LDA on r2SCAN+rVV10 geometries run on a free-standing (-111) film of 5 cation layers cut from monoclinic (P21/c) Hf0.5Zr0.5O2, Hf and Zr in alternate planes, with 4 × (O replaced by 2 F) on each face per 44 Å² cell (remark: not checked against measurements) finished: specific surface energy (mean of both faces, relative to the crystal and free HF and H2O at 0 K) = -1.1 J m-2, energy measured from bulk monoclinic (P21/c) and reservoirs of free HF and H2O at 0 K = -314.1 meV per cation, surface reaction energy for HF on the bare film, per O swapped for 2 F with H2O eliminated (negative if downhill) = -1.706 eV, absolute value of the vacuum-level discontinuity across the film = 0.04 eV
PBEsol on r2SCAN+rVV10 geometries run on freestanding (001)-oriented monoclinic ZrO2 (P21/c) thin film with a thickness of 7 cation layers, clean surface (remark: not checked against measurements) finished: specific surface energy (mean of both faces) = 1.6 J m-2, ΔE vs. bulk monoclinic (P21/c) = 371.0 meV per cation, absolute value of the vacuum-level discontinuity across the film = 0.02 eV
r2SCAN on r2SCAN+rVV10 geometries run on freestanding (011)-oriented monoclinic HfO2 (P21/c) thin film with a thickness of 8 cation layers, 37 Å² surface cell, 2 H2O added to each of the top and bottom faces (remark: the same calculation in r2SCAN+rVV10 missed its lab check) finished: specific surface energy (mean of both faces, relative to the crystal and free H2O at 0 K) = 0.2 J m-2, average adsorption energy E_ads per H2O molecule, referenced to the clean slab (negative if favourable) = -1.860 eV